DFT results

Q: What does PET-OMat-S (machine-learned potential) give for a sheet of NbS2 (-1% uniaxial strain in its plane, at right angles to a shortest lattice vector) (remark: without LO-TO splitting)?
A: The ω_max(Γ) is 385 cm^-1.

Task: estimate the DFT (PBEsol) result for monoclinic In3Bi6SbAs2 [C2/m].
Answer: average DOS within approximately ±0.4 eV of the Fermi level 0.532 states/eV per atom

Q: What does CAM-B3LYP give for SrAuTeF [P4/nmm]?
A: The calculated electronic band gap is 3.97 eV.

Task: estimate the HSE06 hybrid DFT result for tetragonal Mg2Zn2SeTe3 [P-4m2].
Answer: calculated electronic band gap 2.56 eV

Q: What does PET-MAD-S 1.6 (machine-learned potential) give for tetragonal Cs2GeBr4 [I4/mmm]?
A: The enthalpy of formation is -1.58 eV per atom.

Task: estimate the rev-vdW-DF2 result for cinnabar (HgS) [P3221] (remark: doubtful: two programs disagree under rev-vdW-DF2).
Answer: average electron effective mass 0.76 m_e
In the lab, HgS (β, F-43m) shows an electron mass of 0.028 m_e.

Q: What does r2SCAN meta-GGA give for rhombohedral Li3PtPd8 [R-3m]?
A: The average DOS within approximately ±0.4 eV of the Fermi level is 0.634 states/eV per atom, the G_Hill is 39.16 GPa, the Hill Young's modulus EH is 105.8 GPa, the C11 is 179.7 GPa, the C12 is 79.99 GPa and the C13 is 77.71 GPa.

Task: estimate the optB88-vdW result for orthorhombic FePtNiSi3 [Pmm2].
Answer: average DOS within approximately ±0.2 eV of the Fermi level 0.653 states/eV per atom

Task: estimate the DFT-LDA result for trigonal BaBi2S6 [P-31m] (remark: doubtful: it includes the strain energy of another functional's geometry).
Answer: enthalpy of formation -0.39 eV per atom

Task: estimate the r2SCAN+D3(BJ) result for orthorhombic TaSe2 [Fmm2] ((010) plane strained biaxially by +2%).
Answer: longest Se–neighbour distance in the first coordination sphere 2.611 Å and ε⊥ (normal to the (010) plane) -0.513 %

Q: What does PBEsol+D3(BJ) give for monoclinic AuCl3 [P2_1/c] (at 1 GPa)?
A: The calculated lowest direct band-gap energy E_dir is 1.103 eV.

Q: What does optB88-vdW give for orthorhombic Mn5Ni [Amm2] (under uniaxial strain of +3% in the [010] direction)?
A: The calculated electronic band gap is 0.00 eV.

Task: estimate the HSE06 hybrid DFT result for orthorhombic PbCO3 [Pmmn].
Answer: enthalpy of formation -1.33 eV per atom
Measurements on PbCO3 (cerussite, Pnma) find a formation enthalpy of -700 kJ/mol (298 K).

Task: estimate the r2SCAN+D3(BJ)-ATM result for triclinic ordered Mo0.25W0.75Te2 [P-1].
Answer: calculated electronic band gap 0.00 eV

Q: What does PET-OMat-S (machine-learned potential) give for rhombohedral MnCo4Te6 [R-3] ((0001) plane strained biaxially by -3%) (remark: not the ground state)?
A: The E_strained − E_unstrained is 12.05 meV per atom and the mean in-plane normal stress in the tension-positive convention is -3.391 GPa.

Task: estimate the vdW-DF2 result for orthorhombic PbCd2SSe2 [Imm2] (remark: without LO-TO splitting).
Answer: ω_max(Γ) 231 cm^-1